Simulation summary

compound & space group & case & theory & remark & surface energy [J/m²] \\
\hline
brannerite-type zinc metavanadate & - & (20-1) facet & r2SCAN+rVV10 & - & 1.04 \\
ThPtAuGe2 & I4mm, #107 & (112) facet & r2SCAN+rVV10 & - & 1.07 \\
Pt2Si3 & P6_3/mmc, #194 & (20-21) facet & r2SCAN meta-GGA & - & 1.22 \\
Mo3Sb7 & Im-3m & (211) surface & r2SCAN meta-GGA & - & 0.93 \\
LiLa2Rh2 & P4/mbm, #127 & (100) facet, a different cut & r2SCAN meta-GGA & - & 0.68 \\
La3InB & Pm-3m, #221 & (221) facet & DFT (PBE) & - & 0.74 \\
NiPt2B2 & R-3m, #166 & (0001) facet, NSP calculation & DFT (PBE) & - & 1.52 \\
NiH & Fm-3m & (210) surface, no spin & r2SCAN meta-GGA & - & 1.68 \\
RbNaPd4P4 & Pmc21 & (100) surface, another cut & r2SCAN meta-GGA & - & 0.46 \\
PdCuPb & P6_3/mmc, #194 & (10-12) facet & r2SCAN+rVV10 & - & 0.63 \\
KCoS2 & R-3m & (11-23) surface, no spin & r2SCAN+rVV10 & may be polar & 0.78 \\
LaRuB2 & Pnma, #62 & (011) facet & DFT (PBE) & - & 1.20 \\